crystal & space group & functional & Psp [μC/cm2] \\
\hline
ordered Mg0.125Zn0.875O & P3m1 & r²SCAN+rVV10, at 0 K, by one route & 84.4 \\
rhombohedral BiAlO3 & - & r²SCAN, at 0 K, by one route & 93.0 \\
CsNbSBr4 & C2 & r²SCAN, at 0 K, by one route & 32.8 \\
La3AlO6 & Cmc21 & r²SCAN+rVV10, at 0 K, by one route & 26.7 \\